Formula, Symmetry, Functional, Remark, Hole conductivity effective mass (directional harmonic mean) [m0], Maximum local spin moment [μ_B]
ZrMn₂O₆, P3̄1m, r²SCAN+rVV10, not the ground state, 1.593, 2.602